crystal & space group & theory & result \\
\hline
scandium(III) sulfide & C2/c & DFT (r2SCAN) & elastic tensor component C$_{11}$ 96.0 GPa; elastic tensor component C$_{12}$ 34.9 GPa; elastic tensor component C$_{13}$ 34.1 GPa; elastic tensor component C$_{22}$ 132 GPa; elastic tensor component C$_{23}$ 47.7 GPa; elastic tensor component C$_{33}$ 138 GPa \\
V2MoAu & P4/mmm & DFT (r2SCAN) & volume per atom 15 Å³ per atom \\
Sr$_2$Ca$_3$Rh$_2$ & C2/m & DFT (r2SCAN) & CIELAB lightness 76; a* 3; CIELAB b* 0.00; C* 3 \\
barium zinc niobate & P$\bar{3}$m1 & r²SCAN shifted to the HSE06 gap & n$_∞$ 2.13; high-frequency relative permittivity 4.54; refractive index at a wavelength of 589 nm 2.19; optical birefringence (λ → ∞) 0.019; Δn(589 nm) 0.022; V-number 29 \\